With LAK on r2SCAN geometries, we obtain for an H atom (neighbours In at 1.98 Å (which has 5 O), In at 2.13 Å (5 O); nearest O at 2.60 and 2.64 Å) at an O vacancy holding one H (charge +1; as H on metal; the missing O was bonded to 3 In and 1 Zn; nearest metals In at 1.9 Å, In at 2.3 Å, In at 2.3 Å, Zn at 2.7 Å and In at 3.3 Å) in indium zinc oxide (amorphous, 2 In per 1 Zn) (remark: such values missed their lab check, which had only other elements; a learned potential made the glass) a ²H quadrupole coupling C_Q (eQV_zz/h) of 0.039 MHz and an EFG asymmetry parameter η of 0.35.
Calculations on an H atom (neighbours Ga at 1.78 Å (which has 4 O), In at 1.84 Å (5 O); nearest O at 2.47 and 2.48 Å) at an O vacancy with one H 4.2 Å away (charge -1; as H on metal; the missing O was bonded to 1 In and 2 Ga; the metals nearest to the vacant site are Zn at 1.7 Å, In at 1.8 Å, In at 2.3 Å, In at 2.4 Å and Ga at 3.5 Å) in amorphous In-Ga-Zn oxide (In:Ga:Zn = 4:1:1) with r2SCAN (remark: such values missed their lab check, which had only other elements; a learned potential made the glass; metals trap two of the electrons, and in HSE06 such forms are almost never as stable as charge +1) yield a ²H quadrupole coupling C_Q (eQV_zz/h) of 0.071 MHz and an EFG asymmetry parameter η of 0.16.
Calculations on an H atom (neighbours Ga at 1.66 Å (which has 5 O), Zn at 1.84 Å (4 O); nearest O at 2.49 and 2.52 Å) at interstitial H (charge -1; as H on metal; nearest metals Ga at 1.7 Å, Zn at 1.8 Å, Ga at 2.8 Å, Ga at 3.0 Å and Ga at 3.1 Å) in amorphous indium gallium zinc oxide with an atomic ratio of In:Ga:Zn = 1:4:1 with r2SCAN (remark: such values missed their lab check, which had only other elements; a learned potential made the glass; usually not the lowest form at this charge) yield a ²H quadrupole coupling C_Q (eQV_zz/h) of 0.047 MHz and an EFG asymmetry parameter η of 0.67.